r2SCAN predicts that the hydrogen–nitrogen complex (H_i–N_O) in baddeleyite-type hafnium oxide (O sublattice position coordinated by 3 Hf atoms, mean separation 2.08 Å, total spin magnetization 1 μB (charge state +3), 0 μB (charge state +2), metastable state of the +3 defect) (remark: it has rearranged away from the named sites; one charge is never the lowest (negative U); the pair isn't bound at some charges; one charge would lose its carrier to a band) has a mass-weighted displacement ΔQ between the charge states (+3/+2) of 2.38 amu^½ Å and a largest displacement of an atom between the charge states (+3/+2) of 0.16 Å.

DD-r2SCAN predicts that As on N's site in beta-Si3N4 (P63/m) (on the N site with 3 Si neighbours at a mean 1.74 Å, net spin 1 μB at charge +1 and 0 μB at charge 0, in a metastable form at charge +1) (remark: one charge is never the lowest (negative U)) has a mass-weighted displacement ΔQ between the charge states (+1/0) of 2.90 amu^½ Å and a largest displacement of an atom between the charge states (+1/0) of 0.44 Å.